First-principles data

SrCo2Zn3 in P6/mmm | r2SCAN | average atomic basin volume of strontium from Bader analysis: 18.6 Å^3 | average atomic basin volume of cobalt from Bader analysis: 16.1 Å^3 | average atomic basin volume of zinc from Bader analysis: 17.3 Å^3
Ca$_3$Co$_8$B$_6$ in Fmmm | r2SCAN | average atomic basin volume of calcium from Bader analysis: 11.7 Å^3 | average atomic basin volume of cobalt from Bader analysis: 12.0 Å^3 | average atomic basin volume of boron from Bader analysis: 9.1 Å^3